According to r²SCAN, monoclinic HfScLaO5 (Cc) has a theoretical least direct gap of 3.13 eV.
According to HSE06, orthorhombic AuYBaTeSe2 (Cmcm) has a theoretical least direct gap of 1.60 eV and a theoretical band gap with spin-orbit coupling of 1.44 eV.
At the r²SCAN level, trigonal BeB2ON2 (P3m1) shows a theoretical least direct gap of 5.76 eV.
According to HSE06, monoclinic In3TlS5 (P21/m) has a theoretical least direct gap of 2.22 eV and a theoretical band gap with spin-orbit coupling of 2.19 eV.
According to r²SCAN, InZr2TiN5 (Pnma) has a theoretical least direct gap of 1.15 eV.
According to HSE06, tetragonal AuKSe2 (P4/mbm) has a theoretical least direct gap of 1.90 eV.
According to HSE06, orthorhombic HfMg2Se4 (Cmmm) has a theoretical least direct gap of 1.81 eV and a theoretical band gap with spin-orbit coupling of 1.64 eV.
At the r²SCAN+U level, monoclinic MnBa2F7 (P21) shows a theoretical least direct gap of 2.04 eV.
According to HSE06, cubic Ca2Sn (Fm-3m) has a theoretical least direct gap of 1.22 eV. Experiment gives Ca2Sn (PbCl2 type, Pnma) a band gap of 0.9 eV.
According to HSE06, orthorhombic B2SO6 (Ibam) has a theoretical least direct gap of 8.87 eV, a density of 2.84 g/cm³ and an energy above competing phases of 42 meV/atom.
At the HSE06 level, SrAgNbO4 (Cccm) shows a theoretical least direct gap of 2.47 eV and a density of 5.49 g/cm³.
At the HSE06 level, BeO (F-43m) shows a theoretical least direct gap of 9.52 eV. Experiment gives BeO (P63mc) a band gap of 10.6 eV.
According to HSE06, rhombohedral lanthanum aluminate has a theoretical least direct gap of 5.52 eV, a density of 6.55 g/cm³ and an energy above competing phases of -44 meV/atom. Measurements on it find a band gap of 5.6 eV (perovskite) and a density of 6.51 g/cm³ (pseudocubic perovskite, single crystal, 298 K).
At the r²SCAN level, monoclinic La2Sr3As4 (P21/m) shows a theoretical least direct gap of 0.35 eV.
At the r²SCAN+rVV10 level, monoclinic Be4HgSe5 (P21) shows a theoretical least direct gap of 2.74 eV.
At the r²SCAN level, monoclinic Ga2MgGeO6 (P21/c) shows a theoretical least direct gap of 2.96 eV.
According to r²SCAN+U+rVV10, monoclinic CrMnF7 (C2) has a theoretical least direct gap of 1.98 eV.
At the HSE06 level, monoclinic BiNa2KO4 (P2/c) shows a theoretical least direct gap of 2.62 eV and a theoretical band gap with spin-orbit coupling of 2.58 eV.
At the HSE06 level, Rb3SeS2 (P-62m) shows a theoretical least direct gap of 2.36 eV and a theoretical band gap with spin-orbit coupling of 2.02 eV.
At the r²SCANh level, V2O3 (C2/c) shows a theoretical least direct gap of 1.51 eV, a density of 4.97 g/cm³ and an energy above competing phases of -54 meV/atom. As measured, it has an optical gap of 0.66 eV (monoclinic, low-temperature insulating phase). As measured, V2O3 (karelianite, R-3c) has a density of 5.0216 g/cm³ (X-ray density).
At the HSE06 level, tetragonal AgNa2SiO4 (P4/nmm) shows a theoretical least direct gap of 1.99 eV, a density of 3.56 g/cm³ and an energy above competing phases of 155 meV/atom.
At the HSE06 level, Cs2Au2CdBi2 (C2/m) shows a theoretical least direct gap of 1.98 eV and a theoretical band gap with spin-orbit coupling of 1.44 eV.
At the r²SCAN+U+rVV10 level, monoclinic MnWO7Se (P21/c) shows a theoretical least direct gap of 2.04 eV.
At the r²SCAN+rVV10 level, ZnSn2SiO5 (P-1) shows a theoretical least direct gap of 1.77 eV.